Computed values

Formula, Symmetry, Case, Functional, Remark, Result
monoclinic YScTl2Te4, P2/m, "neutral Te vacancy defect (next to 1 Sc, 3 Tl and 2 Y), supercell of 32 atoms", revM06, doubtful, theoretical widest DOS gap near the Fermi level E_F 1.904 eV
hexagonal Ga2AlN2P, P63mc, "substitutional Sb on the P site, site fraction 1/6", rMS-RPBEl, doubtful: it includes the strain energy of another functional's geometry, substitution energy E_sub 2.49 eV
monoclinic CaMg3Zn, P21/m, -, r²SCAN+D3(BJ), doubtful: it includes the strain energy of another functional's geometry, E_form -0.11 eV per atom
orthorhombic Nb2RhAu2, Immm, "(110)-oriented surface, 9.3 Å thick", DFT-HSE06, -, theoretical bandgap 0.00 eV